Simulation summary

copper(I) iodide, free-standing 2D crystal, two monolayers in the same orientation, iodine above iodine
functional: PBE+D3(BJ)
binding energy of the two layers: 0.220 J/m²